Simulation summary

kesterite ZnCu₂SiTe₄ | DD-r²SCANH with spin-orbit coupling | DD-r²SCANH direct–fundamental gap difference Eg,dir − Eg: 0.17 eV
GdCa₃Te₄ (space group Pmmm, no. 47), (001)-oriented surface | r2SCAN | work function: 2.69 eV